DFT results

(1-ethyl-1,4-cyclohexadiene)(ethylbenzene)ruthenium adsorbed on Si(100)-(2×1), with one Cl on each dimer atom (1.18 nm² cell) was studied in r2SCAN+rVV10 (remark: an electron probably moves on adsorption; crowded by its periodic images), where its shortest distance from the molecule's H to the surface's Cl equals 2.76 Å and its elongation of the molecule's most stretched Ru-C bond on adsorption equals 4 %.